Re<sub>4</sub>W<sub>3</sub>Al<sub>4</sub>NaO<sub>27</sub> (P2<sub>1</sub>) / DFT-r2SCAN / magnetic moment: 0.00 Bohr magnetons per atom
TaLiO<sub>2</sub> (P6<sub>3</sub>/mmc) / DFT-HSE06 / magnetic moment: 0.00 Bohr magnetons per atom
CdMg<sub>2</sub>Ag<sub>2</sub>Se<sub>4</sub> (R-3m) / r²SCAN+rVV10 / magnetic moment: 0.00 Bohr magnetons per atom
MgGa2SiN4 (I-42m) / DFT-HSE06 / magnetic moment: 0.00 Bohr magnetons per atom
Ba2Sb3As (Pm) / r²SCAN+rVV10 / magnetic moment: 0.00 Bohr magnetons per atom
Al<sub>3</sub>Co<sub>2</sub>Mn<sub>5</sub>V<sub>2</sub> (Immm) / DFT-r2SCAN / magnetic moment: 0.15 Bohr magnetons per atom
TcMo (P-3m1) / r²SCAN+rVV10 / magnetic moment: 0.00 Bohr magnetons per atom
Al<sub>3</sub>CuCo (Cmcm) / DFT-r2SCAN / magnetic moment: 0.00 Bohr magnetons per atom
V<sub>2</sub>SiO<sub>5</sub> (Fddd) / r²SCAN+U / magnetic moment: 0.00 Bohr magnetons per atom
TiSnO4 (Cmmm) / DFT-r2SCAN / magnetic moment: 0.00 Bohr magnetons per atom
Mg<sub>2</sub>BC (P6<sub>3</sub>/mmc) / DFT-r2SCAN / magnetic moment: 0.00 Bohr magnetons per atom
YCa<sub>2</sub>Sr<sub>6</sub>O<sub>9</sub> (R-3) / r²SCAN+rVV10 / magnetic moment: 0.00 Bohr magnetons per atom